Formula	Symmetry	Method	Remark	ΔH_mix from the I4/mmm end members In and Ga [meV/atom]
InGa₇	No. 139	hybrid DFT (HSE06)	doubtful: the cell and its end members may not have kept one structure	25.76
InGa	Cmmm	DFT (LDA)	doubtful: it includes the strain energy of another functional's geometry	34.58